baddeleyite-type hafnium oxide, V_O-Si_Hf associate, O site in a shell of 3 Hf, mean radius 2.08 Å, charge states -1 and -2 with net moments of 1 μB and 0 μB respectively by HISS (remark: such barriers missed their lab check, and real ones can be far lower) -> classical barrier for electron capture at charge state -1 (configuration-coordinate diagram) 0.02 eV, Marcus barrier for electron capture in charge state -1 0.02 eV